DFT results

At the DFT-LDA level, Cd substituting for Zn in Zn3Ga5 [R-3m] (1 in 12) shows an electronic DOS in a window of about ±0.4 eV centered on the Fermi energy of 0.379 states/eV per atom. According to r2SCAN+SOC, Hf substituting for Zr in YZr2Zn9 [C2/m] (1 in 6) has an electronic DOS in a window of about ±0.4 eV centered on the Fermi energy of 0.618 states/eV per atom. At the r2SCAN meta-GGA level, Fe3Al2Si [P-3m1, #164] shows an electronic DOS in a window of about ±0.4 eV centered on the Fermi energy of 0.748 states/eV per atom, a spin polarisation in the vicinity of the Fermi level of -54.62 % and a largest atomic spin magnetic moment of 0.708 μ_B. At the mBEEF level, Mn3Co3Ni4 [P4mm, #99] shows an electronic DOS in a window of about ±0.4 eV centered on the Fermi energy of 0.796 states/eV per atom, a spin polarisation in the vicinity of the Fermi level of -37.13 % and a largest atomic spin magnetic moment of 3.480 μ_B. At the r2SCAN+SOC level, Al substituting for Mg (site 2 of 4) in Ca3Mg7Ag4 [C2/m] (1 in 21) shows an electronic DOS in a window of about ±0.4 eV centered on the Fermi energy of 0.492 states/eV per atom. At the HSE06 hybrid DFT level, a neutral Ca antisite on the Si site (CaSi) (4-fold site) in Ca2Pt4CuSi3 [P-4m2, #115] (30 atoms/cell) shows an electronic DOS in a window of about ±0.4 eV centered on the Fermi energy of 0.347 states/eV per atom. According to rev-vdW-DF2, SrMgAlSn2 [I-4m2, #119] has an electronic DOS in a window of about ±0.4 eV centered on the Fermi energy of 0.373 states/eV per atom. At the WC level, Rh4NiPdZn6 [I4/mmm, #139] shows an electronic DOS in a window of about ±0.4 eV centered on the Fermi energy of 0.606 states/eV per atom. At the r2SCAN meta-GGA level, Nb at the W position (NbW) in TaWGeSi3 [P4mm, #99] (1/4 substitution) shows an electronic DOS in a window of about ±0.4 eV centered on the Fermi energy of 0.236 states/eV per atom. At the DFT (PBEsol) level, Ni3Co [P63/mmc] shows an electronic DOS in a window of about ±0.4 eV centered on the Fermi energy of 1.377 states/eV per atom, a spin polarisation in the vicinity of the Fermi level of -73.16 %, a G_Hill of 91.93 GPa, an aggregate Young's modulus Y (VRH) of 243.8 GPa, a C11 of 384.6 GPa and a C12 of 180.4 GPa. According to HSE06 hybrid DFT, Ni at the Pd position (NiPd) in Y2Pd2In [P4/mbm, #127] (1/12 substitution) has an electronic DOS in a window of about ±0.4 eV centered on the Fermi energy of 0.435 states/eV per atom. At the HISS level, Cu at the Ga position (CuGa) in Ba3Ga2Al3 [P63/mmc, #194] (1/8 substitution) shows an electronic DOS in a window of about ±0.4 eV centered on the Fermi energy of 0.327 states/eV per atom. According to rMS-RPBEl, Mg4Au3Ga [P4/mmm, #123] has an electronic DOS in a window of about ±0.4 eV centered on the Fermi energy of 0.301 states/eV per atom. At the HSE06 hybrid DFT level, Na at the Zr position (NaZr) (7-fold site) in Zr5InPb3 [P63/mcm, #193] (1/20 substitution) shows an electronic DOS in a window of about ±0.4 eV centered on the Fermi energy of 0.537 states/eV per atom. At the DFT-LDA level, a neutral Pd vacancy in Mg2Zr3Pd3 [P63/mcm] (32-atom cell) shows an electronic DOS in a window of about ±0.4 eV centered on the Fermi energy of 0.868 states/eV per atom. At the HSE12 level, Ge at the Ga position (GeGa) in Zr2Pt2GaAl [P-6m2, #187] (1/6 substitution) shows an electronic DOS in a window of about ±0.4 eV centered on the Fermi energy of 0.481 states/eV per atom.